Simulation summary

crystal; symmetry; theory; r2SCAN electron-phonon resistivity at 300 K in the lowest-resistivity direction [uOhm cm]; ratio of the largest to the smallest principal resistivity calculated with r2SCAN; Ziman resistivity ρe-ph at T = 77 K (r²SCAN) [uOhm cm]; r2SCAN phonon-limited TCR at 300 K [% per K]; Drude relaxation time at 300 K (r2SCAN) [fs]; r2SCAN plasma frequency [eV]
C3 Nb2 Zr1; I4/mmm, No. 139; r²SCAN; 23.25; 1.61; 4.31; 0.401; 4.0; 6.25